With r2SCANh+SOC, we obtain for orthorhombic Ge$_3$Si (No. 63) a calculated largest gap near E$_F$ of 0.860 eV and a calculated HOMO-LUMO gap of 0.860 eV.

With M11, we obtain for Pb substituting for Ga (next to 4 P) in Ga3Al4P6As (R3m) (1 in 9) (remark: doubtful: the result may have an error that comes from the set-up or the analysis) a calculated largest gap near E$_F$ of 4.150 eV.